{"compound": "reaction IrF* → Ir* + F* on Ir(211) precovered with 7.3 CO per nm²", "system": "1.09 nm² cell", "method": "rev-vdW-DF2", "remark": "the layer has a lower arrangement that the search missed", "breaking Ir-F bond distance at the TS [Å]": 2.68, "imaginary frequency of the transition state (magnitude, rigid slab) [cm-1]": 93, "net Bader charge of the adsorbate at the transition state [e]": -0.50, "change in forward activation energy on including zero-point energy [eV]": -0.01}
{"compound": "the reaction IrF2* + H* → IrF* + HF* on Si-terminated IrSi(011) (axes b < a < c)", "method": "rev-vdW-DF2", "remark": "an earlier saddle may be higher", "breaking Ir-F bond distance at the TS [Å]": 3.18, "F-H bond length in the transition state (forming bond) [Å]": 1.14, "imaginary frequency of the transition state (magnitude, rigid slab) [cm-1]": 664, "net Bader charge of the adsorbate at the transition state [e]": -1.22, "change in forward activation energy on including zero-point energy [eV]": -0.06}